Computed values

compound, space group, case, theory, result, lab value
In2GaAlO6, P-6m2, -, GGA-PBE, unit-cell parameter a 3.324 Å; c-axis length 12.10 Å; D_calc 6.054 g/cc; average nearest-neighbor distance 1.984 Å, -
Co2SmGe2, "I4/mmm, tetragonal", -0.8% biaxial strain parallel to (001), GGA-PBEsol, unit-cell parameter a 3.902 Å; c-axis length 10.34 Å; D_calc 8.720 g/cc; average nearest-neighbor distance 2.459 Å; distance from cobalt to the closest atom in its first coordination shell 2.304 Å; maximum first-shell Co–neighbour separation r_max 2.304 Å, "unstrained Co2SmGe2 (CeAl2Ga2 type, I4/mmm): a = 4.016, c = 10.133 Å"
VReIrPt, Pmm2, -3% biaxial strain in the (001) plane, GGA-PBE, unit-cell parameter a 2.643 Å; lattice parameter b 4.264 Å; c-axis length 4.918 Å; D_calc 18.71 g/cc; average nearest-neighbor distance 2.637 Å; distance from platinum to the closest atom in its first coordination shell 2.641 Å, -
AgCuHgI4, P222, +2.4% biaxial strain in the (100) plane, GGA-PBE, unit-cell parameter a 6.095 Å; lattice parameter b 6.575 Å; c-axis length 6.693 Å; D_calc 5.445 g/cc; average nearest-neighbor distance 2.708 Å; distance from copper to the closest atom in its first coordination shell 2.638 Å, -
Nb4CN2, "I4/mmm, tetragonal", +0.75% biaxial strain parallel to (001), r2SCAN meta-GGA, unit-cell parameter a 4.454 Å; c-axis length 8.671 Å; D_calc 7.946 g/cc; average nearest-neighbor distance 2.144 Å; distance from nitrogen to the closest atom in its first coordination shell 2.168 Å; maximum first-shell N–neighbour separation r_max 2.228 Å, -
chalcopyrite InCuSe2, -, -, GGA-PBE, unit-cell parameter a 5.872 Å; c-axis length 11.82 Å; D_calc 5.481 g/cc; average nearest-neighbor distance 2.500 Å; distance from selenium to the closest atom in its first coordination shell 2.447 Å; maximum first-shell Se–neighbour separation r_max 2.658 Å, "a = 5.785, c = 11.56 Å (chalcopyrite, 298 K), density = 5.77 g/cm³ (chalcopyrite)"
ordered In0.5Ga0.5As, "Cm, monoclinic", -, GGA-PBE, unit-cell parameter a 13.97 Å; lattice parameter b 4.215 Å; c-axis length 7.328 Å; D_calc 5.223 g/cc; average nearest-neighbor distance 2.538 Å; angle between the a and c axes of the conventional cell 99.88 degrees, -
VScMg2, "Pmmm, orthorhombic", "AFM, alternating (001) planes", GGA-PBE, unit-cell parameter a 4.095 Å; lattice parameter b 4.731 Å; c-axis length 4.268 Å; D_calc 2.902 g/cc; average nearest-neighbor distance 2.957 Å, -